{"compound": "ordered PbZr₀.₅Ti₀.₅O₃", "space_group": "No. 160", "system": "platinum-on-zirconium substitution (Pt_Zr), optimal growth conditions for doping, Pt at -0.12 eV and Zr at -9.04 eV on a chemical-potential scale where the pure elements are 0", "method": "r2SCAN with HSE06 band edges", "remark": "not checked against measurements", "charge-state +3 formation energy (EF at the VB maximum) [eV]": -1.16, "charge-state +2 formation energy (EF at the VB maximum) [eV]": -0.73, "charge-state 0 formation energy (EF at the VB maximum) [eV]": 0.42, "charge-state -1 formation energy (EF at the VB maximum) [eV]": 3.05, "charge-state -2 formation energy (EF at the VB maximum) [eV]": 5.49, "charge-state -3 formation energy (EF at the VB maximum) [eV]": 7.43}
{"compound": "adsorbate-free Ru (0001) facet", "system": "F atom (bonded to Ti, and to Ru of the surface; F-Ti 1.93 Å, F-surface Ru 2.19 Å; one of 2 alike) of intact adsorbed TiF4, adsorbate coverage of 0.99 per nm²", "method": "PBEsol ΔSCF on r2SCAN+rVV10 geometries", "remark": "its lab check passed, but had no case like this", "F 1s binding energy (referenced to the Fermi level, calibrated to one measured line) [eV]": 683.76}
{"compound": "adsorbate-free Cu (111) facet", "system": "Hf atom (bonded to 4 O, and to 2 Cu of the surface) of intact adsorbed Hf(OtBu)4, adsorbate coverage of 0.67 per nm²", "method": "r2SCAN ΔSCF on r2SCAN+rVV10 geometries", "remark": "its lab check passed, but had no case like this; its calibration, in a metal, may not carry over; less sure for a transition metal in a compound", "Hf 4f7/2 binding energy (referenced to the Fermi level, calibrated to one measured line) [eV]": 15.98}
{"compound": "a-In–Ga–Zn–O with cation ratio In:Ga:Zn = 5:1:6", "system": "O atom (bonded to 1 In and 3 Zn; 3.32 Å from the defect) at interstitial H (charge +1; as a hydroxyl; nearest metals Zn at 2.4 Å, Ga at 2.5 Å, In at 2.7 Å, In at 2.7 Å and In at 3.0 Å)", "method": "LAK on r2SCAN geometries", "remark": "such values missed their lab check; a learned potential made the glass; includes a lasting rearrangement of the glass", "¹⁷O quadrupole coupling C_Q (eQV_zz/h) [MHz]": -3.10}
{"compound": "β-Si3N4(0001) with 6.0 NH2 and 6.0 NH per nm²", "system": "band of the symmetric N-H stretch of weakly hydrogen-bonded NH2 bonded to Hf and Si (one mode per cell) at the reacting site after the step N-H* + HfCl4 → N-HfCl3* + HCl, 1.5 nm² cell", "method": "PBEsol", "remark": "the product may have lower forms", "average bond length for the stretching mode [Å]": 1.027}
{"compound": "dissociation of adsorbed AlH(CH₃)₂ into adsorbed Al(CH₃)₂ and H on the I-covered, Al-terminated Al₃Ta(110) surface (5.7 I nm⁻²)", "system": "periodic surface cell of 1.4 square nanometres", "method": "optB88-vdW//rev-vdW-DF2", "remark": "this method puts whole depositions too far uphill; an adsorbed state may be short-lived", "energy change of the surface reaction, each species adsorbed on its own [eV]": -0.43}
{"compound": "ferroelectric Pca2_1 Hf₀.₅Zr₀.₅O₂(001) film sandwiched between O-terminated IrO₂(100) electrodes under short-circuit conditions", "system": "8 cation planes thick, ordered alloy, rutile IrO2 strained to fit the film, abrupt single-domain model, polarization counted from cubic fluorite, with 1/2 O added and 1/2 H added for each outermost cation at its top interface, polarized away from the top interface", "method": "PBEsol on r2SCAN+rVV10 geometries", "remark": "the same calculation in HSE06 missed its lab check", "electron SBH at the interface on the tail side of the polarization vector [eV]": 3.30, "electron Schottky barrier height with polarization pointing toward the interface [eV]": 1.27, "hole Schottky barrier height with polarization pointing away from the interface [eV]": 0.75, "φBp at the interface where P points from the film into the electrode [eV]": 2.78}
{"compound": "adsorbate-free Pt (111) facet", "system": "surface Pt atom (bonded to 9 Pt, and to Si of the adsorbate; 0.1 Å above the adsorbate-free surface's top heavy atom) beside reacted SiHCl3 (split into Cl3Si (on Pt) and H (on Pt)), adsorbate coverage of 0.94 per nm²", "method": "r2SCAN on r2SCAN+rVV10 geometries", "remark": "other products may be lower", "Bader effective charge of platinum in the ground state [e]": -0.63, "Bader atomic charge q(Pt) in the core-hole final state, hole charge counted [e]": -0.51}
{"compound": "amorphous Ga-Zn-O with Ga:Zn = 1:2", "system": "O atom (neighbours Ga at 1.83 Å (which has 4 O), Ga at 1.83 Å (4 O), Ga at 2.08 Å (5 O)), quenched structure 1, no defects, broadening of 1 eV, energy axis shifted so the ZnO peak matches experiment", "method": "r2SCAN with a full core hole", "remark": "not checked against measurements; a learned potential made the glass", "O K-edge absorption cross section at the 1st of 4 peaks [Mb]": 1.15, "O K-edge absorption cross section at the 2nd of 4 peaks [Mb]": 0.70, "O K-edge XANES peak cross-section (peak 3 of 4) [Mb]": 0.69, "absolute height of the 4th of 4 oxygen K-edge XAS peaks [Mb]": 0.35}
{"compound": "pseudomorphic Si0.5Ge0.5 on Si(001)", "system": "Ge atom (bonded to 4 Si at 2.38 to 2.40 Å; 2.6 Å from the defect's centre; 7.7 Å into the Si0.5Ge0.5 from the other interface) at interstitial H (charge -1; 7.5 Å into the Si0.5Ge0.5 from the interface) in a stack", "method": "PBEsol ΔSCF on HSE06 geometries", "remark": "atoms' shifts narrowly missed their lab check; one small model of the interface", "Ge 2p BE shift (reference: mean line position inside defect-free Si₀.₅Ge₀.₅) [eV]": -0.28, "initial-state component of the Ge 2p binding-energy shift, referenced to the average peak position inside the pristine Si₀.₅Ge₀.₅ [eV]": -0.30, "core-hole relaxation part of the Ge 2p chemical shift with respect to the mean line inside the defect-free Si₀.₅Ge₀.₅ [eV]": 0.02}
{"compound": "6-layer stack of BN in Ab Bc Ca Bc Ca Bc stacking", "system": "stacking notation starts at the bottom, capitals mark anions", "method": "r2SCAN+rVV10", "interlayer distance between the facing atomic planes of layers 1 and 2 from the bottom [Å]": 3.277, "interlayer distance between the facing atomic planes of layers 2 and 3 from the bottom [Å]": 3.263, "interlayer distance between the facing atomic planes of layers 3 and 4 from the bottom [Å]": 3.258, "interlayer distance between the facing atomic planes of layers 4 and 5 from the bottom [Å]": 3.260, "interlayer distance between the facing atomic planes of layers 5 and 6 from the bottom [Å]": 3.276}
{"compound": "aqueous [Bi(C2O4)2(H2O)4]⁻", "system": "dodecahedral, singlet, ligand bound by 4 carboxyl O; ligand, in any protonation state: oxalate", "method": "B3LYP-D4/C-PCM with 12 explicit outer waters", "average Bi–O(carboxyl) bond length [Å]": 2.397, "average Bi–OH₂ bond length [Å]": 2.643, "number of solute–H···OH₂ hydrogen bonds to the outer waters": 7, "number of H-bonds accepted by the solute from the outer waters": 10}
{"compound": "F-terminated α-Al₂O₃(0001) (10.2 F/nm²)", "system": "top Al atom (originally bonded to 3 F and 3 O) carrying 2 acac (the surface has 2 F fewer), rebuilt surface, 1.37 nm² simulation cell", "method": "r2SCAN+rVV10", "remark": "crowded by its periodic images; the surface has many rebuilt forms, and lower ones may exist", "outward displacement of the Al atom [Å]": 0.00}
{"compound": "CuAu-type In₀.₅Ga₀.₅As", "system": "carbon–hydrogen complex (C_As–Hᵢ), In and Ga in alternate (001) planes (the real alloy is mostly random), charge 0, Cs symmetry, local vibrational mode: the 2nd highest of 6, a bend or wag of H across its bond to C", "method": "HSE06 at r2SCAN's lattice", "remark": "the structure may be metastable in r2SCAN", "vibrational wavenumber in the harmonic approximation using a cell with 64 sites and a single k point [cm⁻¹]": 850}
{"compound": "antiparallel bilayer of CdI2-type ZnBr2 on ZrS2 in AbC CbA stacking", "system": "stacking notation starts at the bottom, capitals mark anions, common in-plane lattice imposed on the layers", "method": "optB86b-vdW", "remark": "not checked against measurements; sensitive to the choice of valence shells", "energy difference relative to the AbC AcB stacking configuration [meV per unit cell]": 63.49, "interlayer distance between facing atomic planes [Å]": 3.631}
{"compound": "β-Ga₂O₃", "system": "germanium–titanium complex (Ge_Ga–Ti_Ga), charge +1, spin 1/2, on the Ga site with 4 O at a mean 1.84 Å and the Ga site with 6 O at a mean 2.00 Å, about C1 symmetry, nucleus: Ga with 6 O at 1.93 to 2.07 Å, 3.05 Å from the atom with the most spin", "method": "HSE06", "remark": "rough, as it's sensitive to the k-mesh; the isotropic part lacks core polarization", "⁶⁹Ga isotropic hyperfine coupling [MHz]": 123, "axial hyperfine coupling constant b of ⁶⁹Ga (with A∥ = a + 2b) [MHz]": 1.42}